{"compound": "iridium (Ir)", "space_group": "Fm-3m, No. 225", "system": "interstitial N paired with Al substituting for Ir, 108-site supercell, 4.22 Å apart, sharing 1 host neighbour, N beside 4 Ir", "method": "r2SCAN", "minimum N-Ir distance [Å]": 1.91}